Computed values

Hf2N2Te (space group No. 164)
functional: DFT (r2SCAN)
average surface energy of the equilibrium crystal shape: 0.70 J m⁻²
flatness of the equilibrium crystal shape: 1.21
elongation of the equilibrium morphology: 1
formation energy ΔE_f for a 5 nm crystallite: -1.528 eV/atom

Re-Rh-Pt compound ReRh2Pt (space group No. 99)
functional: DFT (r2SCAN)
remark: the magnetic order is undecided
largest atomic magnetic moment: 0.47 μ_B
volume magnetization μ_0M: 0.07 T
unsigned degree of spin polarisation at E_F: 6 %
FM stabilisation energy against the most favourable competing order: -0.3 meV per magnetic atom

MgNiP (space group Pnma), (210) surface
functional: PET-MAD, on a structure that it relaxed and DFT didn't
H adsorption energy from a machine-learned potential (structure relaxed with the same potential): -0.34 eV
OH adsorption energy from relaxation with a machine-learned potential: -0.94 eV
adsorption energy difference E_ads(H) − E_ads(OH) from MLIP relaxations: 0.60 eV

La2Cu3As3 (lanthanum copper arsenide) (space group No. 182), (11-22) surface
functional: DFT (r2SCAN)
IP: 3.4 eV

GeNbS2 (space group P-6m2), (0001) surface
functional: DFT (r2SCAN)
remark: perhaps lowered by a distortion
E_surf: 0.3 J m⁻²

SiO2: α-quartz with 1 B, 2 O and 1 H added, structure eedd89
functional: PBEsol
energy relative to the starting structure: -13.10 eV

cubic Laves phase Os2La, (111) surface, same orientation, cut at a different position
functional: DFT (r2SCAN)
E_surf: 1.5 J m⁻²

antifluorite lithium polonide
functional: DFT (r2SCAN)
heat of formation: -1.0 eV/atom

Ba-Ni-Be compound BaNi12Be6 (space group No. 166), (0001) surface, without spin polarization
functional: DFT (r2SCAN)
E_surf: 2.1 J m⁻²

Y-Pd-Tl compound Y5Pd2Tl (space group No. 140)
functional: DFT (r2SCAN)
mean atomic volume: 26 Å³/atom

Li2WS4 (lithium tungsten sulfide) (space group No. 121)
functional: r2SCAN+rVV10
mean atomic volume: 24 Å³/atom

BeCu2SiS4 (space group No. 62)
functional: r2SCAN+rVV10
mean atomic volume: 17 Å³/atom